1. HfZrO4 (Pc), F on O's site next to interstitial H, on the O site with 1 Hf + 2 Zr neighbours at a mean 2.11 Å, net spin 1 μB at charge -1 and 0 μB at charge -2: HISS (remark: one charge is never the lowest (negative U); such values missed their lab check) Franck–Condon energy E_FC in final charge state -1, from the ground-state geometry of initial charge state -2 1.51 eV
2. gaseous RuH(CO)2, name: dicarbonylhydridoruthenium: binary-encounter-Bethe (BEB) theory on G0W0 levels//ωB97X-D3(BJ) (remark: not checked against measurements) maximum total electron ionization cross section σ_max 13.5 Å², electron impact energy at maximum σ_ion 80 eV
3. ordered AlSb0.125As0.875 (F-43m), Li incorporated on the Al sublattice (Li_Al), ordered alloy, 16e site, 4 As neighbours at a mean 2.48 Å: DD-RSH-CAM (remark: this charge state isn't settled) nearest-neighbor Li-As distance (charge state -2) 2.47 Å, lithium displacement from the lattice site in the -2 charge state 0.04 Å
4. β-gallium sesquioxide (C2/m), Mg–C complex (Mg_Ga–C_O), charge +2, spin 1/2, on the O site with 3 Ga at a mean 1.91 Å and the Ga site with 6 O at a mean 2.00 Å, about C1 symmetry, nucleus: O with 1 C at 1.40 Å and 2 Ga at 1.95 to 2.05 Å, 1.4 Å from the atom with the most spin: PBEsol on HSE06 geometries a_iso(¹⁷O) -22.1 MHz, uniaxial hyperfine constant b of the oxygen-17 nucleus (A∥ = a + 2b) -16.0 MHz, ¹⁷O quadrupole coupling constant 8.04 MHz, spin-up minus spin-down electron count in the atom's Voronoi cell 0.095 electrons
5. excess oxygen atom in a-W36Si14N50, in one cell, at the most stable site, with nearby atoms Si 1.67, W 2.20, W 2.51, W 2.58 Å away: DFT (r2SCAN) (remark: a learned potential made the glass) lowest of the three O vibrational frequencies with host atoms fixed 326 cm^-1, median of the three oxygen vibration frequencies in the frozen-host approximation 361 cm^-1, vibration frequency of the stiffest of the three oxygen modes in a static host 650 cm^-1
6. amorphous mixed oxide of indium, gallium and zinc in the atomic proportions 4:1:1, In atom (neighbours O at 2.12, 2.14, 2.15, 2.17 and 2.24 Å; H at 2.07 Å; nearest metal In at 3.18 Å; 2.07 Å from the defect) at an O vacancy holding two H (charge +2; as one H on metal and a hydroxyl; the missing O was bonded to 3 In; nearest metals In at 2.1 Å, In at 2.1 Å, In at 2.2 Å, In at 3.0 Å and In at 3.5 Å): DFT (r2SCAN) (remark: such values missed their lab check, which had only other elements; a learned potential made the glass; the structure isn't a minimum in HSE06; the sign means little, as η is near 1) C_Q(¹¹⁵In) -104 MHz, EFG tensor asymmetry 0.98
7. amorphous mixed oxide of indium, gallium and zinc in the atomic proportions 3:1:1, O atom (bonded to 2 In and 2 Zn; 2.86 Å from the defect) at an O vacancy with one H 3.6 Å away (charge -1; as H on metal; the missing O was bonded to 2 In and 1 Zn; the metals nearest to the vacant site are In at 1.6 Å, In at 2.1 Å, In at 2.2 Å, Zn at 2.6 Å and Zn at 3.1 Å): LAK on r2SCAN geometries (remark: such values missed their lab check; a learned potential made the glass; it may ionize in a larger cell; metals trap two of the electrons, and in HSE06 such forms are almost never as stable as charge +1) ¹⁷O quadrupolar coupling constant C_Q -2.31 MHz
8. SiHCl3* → SiHCl2* + Cl* on CoSi(100) (Co/Si-terminated) with 2.6 nm⁻² of preadsorbed acetylacetonate, 1.56 nm² cell, acac: acetylacetonate: optB88-vdW//rev-vdW-DF2 (remark: not checked against measurements) reaction energy relative to isolated adsorbed species, without coadsorbate interactions -0.82 eV
9. the second intermediate in the aqueous cleavage of the Si-N bond of SiF2-NH in the ring SiF2NH(SiH2NH)2 (a cluster model of silicon nitride) by water (helped by H3PO4), 3 further explicit waters, etchant at 1 mol/L, associative path; at this point: adduct: ωB97M-V/SMD//B3LYP-D4 Wiberg index of the scissile Si–N bond to the leaving group 0.77, IAO charge on the central Si atom 1.91 e, leaving-nitrogen IAO charge -1.18 e, Wiberg bond index of the newly formed Si–O bond 0.46
10. single-layer GaInSe2Te with the α-In2Se3 structure, layer sequence Se–Ga–Te–In–Se from the bottom, also polar but AbBaC-stacked, relaxed at its own lattice parameter, the polar form meaning the one with its fourfold metal underneath: DFT (LDA) (remark: not checked against measurements; rough, as the gap is nearly or fully closed; the gap closes away from the polar form, so it's sensitive to the k-mesh) relative energy with respect to the polar structure 0.75 meV per 5-atom cell
11. beta-trisilicon tetranitride, Ge–Ge complex (Ge_Si–Ge_Si), μ_tot(q = -1) = 1 μB, μ_tot(q = -2) = 0 μB, q = -1 in a metastable atomic configuration: hybrid DFT (HSE06) (remark: it has rearranged away from the named sites; one charge is never the lowest (negative U); such values missed their lab check) emission FWHM at 0 K for electron capture in charge state -1 0.58 eV, spectral width of the emission at T = 0 K (h⁺ capture, initial q = -2) 0.50 eV
12. In diffusion along the Si-terminated 3C-SiC(111)/Cu(111) coincidence interface, 13:9 coincidence cell, rotation angle 13.9°, SiC strained by -1.4% and -1.4%: RPBE (remark: the same calculation in r2SCAN missed its lab check; an idealized interface) In_Cu–V_Cu pair migration barrier along [-101] 0.74 eV, In_Cu–V_Cu pair migration barrier along [1-21] 0.74 eV
13. CCHCHCHCCC adsorbed on Al/Ru-terminated RuAl(110): optB88-vdW//rev-vdW-DF2 (remark: the same calculation in rev-vdW-DF2 missed its lab check) E_f (vs. CH4(g), H2(g)) 8.17 eV
14. reaction AlCpCl* → Al(Cp)* + Cl* on Al/Rh-terminated RhAl(110): harmonic transition-state theory on rev-vdW-DF2 (remark: this method missed its lab check on barriers; an adsorbate's ring lies on the surface, and has nearly left its metal) log10(k_1/s⁻¹), forward step, T = 200 °C 6.8, log10(k_1/s⁻¹), forward step, T = 300 °C 8.1, log10(k_1/s⁻¹), forward step, T = 400 °C 9.0
15. TiSi2 (titanium disilicide) (Fddd), Sn randomly substituted for Si, 4% of Si sites, equivalent to 2.9 per 100 total lattice sites: DFT (PBEsol) electronic density of states at the Fermi energy, N(E_F) 0.39 states/(eV atom)
16. reaction Al(acac)I2* → Al(acac)I* + I* on Al/Cu-terminated η2-CuAl(001) (axes b < c < a), acac: acetylacetonate: harmonic transition-state theory on optB88-vdW//rev-vdW-DF2 (remark: the same calculation in rev-vdW-DF2 missed its lab check on barriers) log10(k_1/s⁻¹), forward step, T = 200 °C 11.7, log10(k_1/s⁻¹), forward step, T = 300 °C 11.8, log10(k_1/s⁻¹), forward step, T = 400 °C 11.9, common logarithm of the rate constant of the back reaction in s⁻¹ per site, at 300 °C and unit coverages 5.8, common logarithm of the reaction probability per molecule striking the surface from the gas at 300 °C 0.0
17. Si3Ge (P-4m2) with a substitutional As concentration of 1.9×10²⁰/cm³ (0.521% of Si lattice sites), chemically ordered alloy, neutral supercell dopants, site coordinated by 2 Si + 2 Ge, host r2SCAN lattice constants, mm2 site symmetry, SOC neglected: LAK on r2SCAN geometries (remark: not checked against measurements; another form is close in energy, and other methods may prefer it) host-core-aligned shift of the valence band maximum (VBM) with doping -0.010 eV, unfolded weight at the valence band edge E_v 99 %, projection of the VBM state onto As 0.2 %, CBM energy of the doped crystal relative to the pristine CBM, after alignment at the host cores -0.020 eV, fraction of spectral weight preserved at the conduction band edge 100 %, As character at the bottom of the conduction band 0.7 %
18. Al-site P in the Σ5 (210)/[001] symmetric tilt GB of NiAl with the CsCl structure, solute coverage 1.36 atoms/nm²: RPBE (remark: not checked against measurements) energy of segregation from the same kind of site in bulk NiAl to the most stable site (negative if bound) -0.95 eV
19. gas-phase ligand exchange Ti(CH3)CpCl2 + Al(CH3)3 → Ti(CH3)2CpCl + Al(CH3)2Cl: PW6B95-D3(BJ)//ωB97X-D3(BJ) (remark: not checked against measurements) TS enthalpy at 298 K relative to separated reactants (singlet pathway, step 1 of 2) -33.9 kJ mol⁻¹
20. transition state for hydrolysis of the Ga-N bond of the Ga(OH)F(H2O)-NHGa(OH)2(H2O) cluster model of GaN in water, 3 further explicit waters, in pure water, hydrolysis; at this point: Ga-N breaks: B3LYP-D4/C-PCM Ga(central)–N(leaving) bond length 3.003 Å, imaginary frequency (absolute value) 90 cm^-1
21. Ge (germanium) (Fd-3m), S_Ge at the perfect screw dislocation, Burgers vector 1/2⟨110⟩, line along ⟨110⟩, core structure: glide set, reconstructed with a double period, one defect per 16.1 Å of line: DFT (r2SCAN) nearest-neighbor distance of S in bulk, q = +1 2.54 Å, Löwdin partial charge of S in the bulk for the +1 charge state -0.09 e, Hirshfeld μ(S), bulk site, charge state +1 0.06 Bohr magnetons
22. W–O bond cleavage in WO2(OH)-OWO2OH (a cluster model of WO3) by HF together with H3O⁺ in aqueous solution, pathway with the new ligand coordinating to the metal first, 3 additional explicit waters, preformed etchant complex at 1 mol/L: ωB97M-V/C-PCM//B3LYP-D4 (remark: this method missed its lab check; the change with temperature is unreliable; rough, as its top isn't a saddle; the metal has fewer neighbors than in many solids, so may react far more easily than its film; the metal may hold too few waters; ωB97M-V's barriers on metals are below measured ones; forms with a further bridge, which can be much lower, were left out) log10 of the Eyring rate constant per bond (s⁻¹) at 80 °C and 1 M preassociated etchant 2.1
23. AuAl2 (gold dialuminide) (Fm-3m), Cd incorporated on the Au sublattice (Cd_Au), chemical potentials bounded by the elemental phases or spontaneous vacancy formation, competing compounds not considered: optB86b-vdW on r2SCAN geometries (remark: not checked against measurements) solution energy of Cd under Au-rich conditions, relative to bulk Cd 2.13 eV, solution energy of Cd under Al-rich conditions, relative to bulk Cd 0.81 eV
24. 4H-carborundum (P63mc), P–Mg complex (P_C–Mg_Si), 4H polytype, charge -1, C3v symmetry, local vibrational mode: the 4th highest of 5, mostly of atoms other than the defect's Mg, 2-fold degenerate, in a phonon gap: DFT (r2SCAN) (remark: its lab check passed, but had no case like this) harmonic isotopic frequency shift on replacing ²⁴Mg with ²⁶Mg at the defect's Mg site -1.4 cm^-1
25. ordered Mg0.5Zn0.5O (Pmc21), Bi incorporated on the Zn sublattice (Bi_Zn), alloy with an ordered atomic arrangement: hybrid DFT (HSE06) zero-phonon transition energy for electron capture by the q = +2 defect 3.11 eV, reorganization energy for electron capture by the q = +2 defect 0.81 eV, average vibrational quantum for electron capture by a centre of charge +2 71 meV, Huang–Rhys factor S (lower bound, electron capture, q = +2) 11.4, classical NMP barrier (e⁻ capture, initial charge state +2) 1.65 eV, emission peak energy for radiative electron capture in charge state +2 2.31 eV
26. c-elemental silicon, F–Sn complex (F_i–Sn_Si), μ_tot(q = +1) = 0 μB, μ_tot(q = 0) = 1 μB, q = +1 in a metastable atomic configuration: DD-r2SCAN (remark: it has rearranged away from the named sites; one charge is never the lowest (negative U); the pair isn't bound at some charges; from an extrapolated curve; such barriers missed their lab check, and real ones can be far lower) classical thermal barrier for electron capture from the 1D configuration-coordinate model, starting charge state +1 0.15 eV, Marcus activation energy for electron capture by the defect in charge state +1 0.02 eV, non-radiative hole-capture barrier by Marcus theory, starting from charge state 0 1.72 eV
27. La-substituted polar orthorhombic ZrO2 with La on 12.5% of cation sites and 3.12% of the O sites vacant to compensate it, polar-phase (111) in-plane lattice, ε_∥ = 0%, this phase in its lowest-energy epitaxial orientation, single quasirandom Zr28La4O62 supercell: DFT (r2SCAN) (remark: not checked against measurements; the best-oriented polar phase is strongly distorted) smallest pseudocubic lattice constant 5.154 Å, intermediate pseudocubic lattice parameter 5.213 Å, long-axis lattice parameter of the pseudocubic cell 5.292 Å
28. surface-bound MoOBr4 on silicon-terminated Mo5Si3(110): r2SCAN+rVV10//rev-vdW-DF2 (remark: the same calculation in rev-vdW-DF2 missed its lab check on binding energies) free energy of adsorption with harmonic vibrational contributions at 200 °C and 10 Pa -2.75 eV, free energy of adsorption with harmonic vibrational contributions at 300 °C and 10 Pa -2.45 eV, free energy of adsorption with harmonic vibrational contributions at 400 °C and 10 Pa -2.16 eV
29. a single Cu adatom at an A step (with a square microfacet) of Zn(0001): r2SCAN+rVV10 (remark: this method missed its lab check on metal adatoms; one such structure, met by chance) ΔE_ads relative to the free atom, after incorporation into or rearrangement of the surface -3.703 eV
30. HCl-induced Zr–N bond rupture in the oxidized zirconium nitride surface model Zr(OH)3-NH2 under aqueous conditions, pathway with the new ligand coordinating to the metal first, 3 additional explicit waters, preformed etchant complex at 1 mol/L: ωB97M-V/SMD//B3LYP-D4 (remark: this method missed its lab check; the metal has fewer neighbors than in many solids, so may react far more easily than its film; the metal may hold too few waters; ωB97M-V's barriers on metals are below measured ones) maximum Gibbs energy rise from the reactants or any minimum to a later transition state at 25 °C 50.7 kJ mol⁻¹, log10 of the Eyring rate constant per bond (s⁻¹) at 25 °C and 1 M preassociated etchant 3.9
31. the reaction H2O2* → OOH* + H* on Ir(111) precovered with 1.9 (Cp) per nm², 1.61 nm² cell: rev-vdW-DF2 (remark: this method missed its lab check on clean surfaces' barriers; the layer has a lower arrangement that the search missed) activation energy from the adsorbed reactant 0.39 eV
32. uncovered amorphous Al2O3 surface, one impact of a neutral 50 eV Ar atom, along the normal, targeting a point 0.1 Å from the highest Al, on a line 0.10 Å from Al 0.5 Å below the top and 1.69 Å from O at the top, slab at 0 K, depths under the host's highest atom (negative = above): r2SCAN molecular dynamics (remark: one trajectory, not a mean; a learned potential made the glass) slab KE at t = 0.8 fs 0.00 eV, slab KE at t = 5 fs 0.00 eV, slab KE at t = 9.2 fs 0.00 eV, slab KE at t = 13.4 fs 0.05 eV, slab KE at t = 18.6 fs 6.55 eV, slab KE at t = 19.5 fs 12.68 eV